Computed values

| crystal | space group | case | theory | remark | result |
|---|---|---|---|---|---|
| LaAuSTe | No. 57 | neutral gold-site vacancy (V_Au), 32-atom supercell, referenced to the pure elements | vdW-DF-cx | doubtful: it includes the strain energy of another functional's geometry | defect formation energy 0.51 eV |
| TaWMo2P4 | P3m1 | (11-20) surface, 4.8 Å film | r2SCAN+SOC | doubtful: it includes the strain energy of another functional's geometry | surface energy 2.28 J/m² |
| CaBi2F8 | No. 139 | - | PBEsol | doubtful | hole mass (harmonic mean over directions) 2.208 m_e |
| Ti2PtNiSi2 | No. 160 | niobium at the titanium position (Nb_Ti) (10-fold site), 1-in-8 replacement | SG4 | doubtful: it includes the strain energy of another functional's geometry | substitution energy 1.18 eV |
| Cs2PtHgBr6 | No. 139 | neutral bromine-site vacancy (V_Br) (next to 1 Hg), 30-atom supercell, referenced to the pure elements | LDA | doubtful: it includes the strain energy of another functional's geometry | defect formation energy 2.56 eV |
| HfZr2TiS8 | - | neutral sulfur-site vacancy (V_S) (site 8 of 8) in a sheet, simulation box of 36 atoms | r2SCAN | doubtful | work function 5.25 eV |
| SrTeO4 | Pbcn | (001) surface, 7.6 Å film | HISS | - | calculated smallest direct gap 4.972 eV |
| W2N3 | - | sulfur at the nitrogen position (S_N) (3-fold site) in a sheet, 1-in-21 replacement | HSE06 | doubtful: the cell isn't fully relaxed | substitution energy -2.28 eV |
| BaPbHgO2Br2(010) surface | No. 8 | 10.3 Å thick | HSE06 | - | surface energy 0.28 J/m² |
| BaPd2Ag4(100) surface | No. 139 | 7.0 Å thick | HSE06 | - | work function 3.59 eV |
| Ba2CaRuO6(110) surface | No. 225 | 11.7 Å thick | r2SCAN | not the ground state | surface energy 0.96 J/m² |
| YSc2RhAl3Si2 | No. 38 | neutral rhodium-site vacancy (V_Rh), 36-atom supercell, referenced to the pure elements | r2SCAN | - | defect formation energy 3.77 eV |